{"formula": "gallium mononitride (GaN)", "case": "(As_N–Ga_i) defect complex, defect charge of +3", "xc": "DFT (r2SCAN)", "remark": "such values missed their lab check, which had only other elements", "initial-state Ga 2p binding-energy shift from the perfect crystal (one atom 1.2 Å from the defect's centre) [eV]": 3.00, "initial-state Ga 2p binding-energy shift from the perfect crystal (mean over 2 atoms 2.1 Å from the defect's centre) [eV]": 2.06, "initial-state Ga 2p binding-energy shift from the perfect crystal (one atom 2.7 Å from the defect's centre) [eV]": 1.98, "initial-state Ga 2p binding-energy shift from the perfect crystal (one atom 3.0 Å from the defect's centre, the lower in value of 2 sorts there) [eV]": 1.27, "initial-state Ga 2p binding-energy shift from the perfect crystal (one atom 3.0 Å from the defect's centre, the higher in value of 2 sorts there) [eV]": 1.81, "initial-state Ga 2p binding-energy shift from the perfect crystal (one atom 3.3 Å from the defect's centre) [eV]": 1.24}
{"formula": "beta-gallium sesquioxide", "sg": "C2/m, no. 12", "case": "(Sn_Ga–O_i) defect complex, charge -1, O position with CN 3 and d(O–Ga) = 1.84–1.94 Å, plus Ga position with CN 6 and d(Ga–O) = 1.94–2.07 Å", "xc": "DFT (r2SCAN)", "remark": "such values missed their lab check, which had only other elements", "initial-state Ga 2p binding-energy shift from the perfect crystal (one atom 1.9 Å from the defect's centre) [eV]": -0.48, "initial-state Ga 2p binding-energy shift from the perfect crystal (one atom 2.5 Å from the defect's centre) [eV]": -0.22, "initial-state Ga 2p binding-energy shift from the perfect crystal (one atom 2.9 Å from the defect's centre) [eV]": -0.66, "initial-state Ga 2p binding-energy shift from the perfect crystal (one atom 3.1 Å from the defect's centre) [eV]": -0.41}
{"formula": "gallium monoarsenide (GaAs)", "case": "N_i, defect charge of +1", "xc": "DFT (r2SCAN)", "remark": "such values missed their lab check, which had only other elements; one k-point can split like atoms by about 0.3 eV", "initial-state Ga 2p binding-energy shift from the perfect crystal (one atom 1.9 Å from the defect's centre) [eV]": 0.03, "initial-state Ga 2p binding-energy shift from the perfect crystal (mean over 2 atoms 3.3 Å from the defect's centre) [eV]": 0.07, "initial-state Ga 2p binding-energy shift from the perfect crystal (mean over 2 atoms 3.6 Å from the defect's centre) [eV]": 0.10, "initial-state Ga 2p binding-energy shift from the perfect crystal (one atom 3.8 Å from the defect's centre) [eV]": 0.32, "initial-state Ga 2p binding-energy shift from the perfect crystal (mean over 2 atoms 4.0 Å from the defect's centre) [eV]": 0.62, "initial-state Ga 2p binding-energy shift from the perfect crystal (one atom 4.5 Å from the defect's centre) [eV]": 0.32}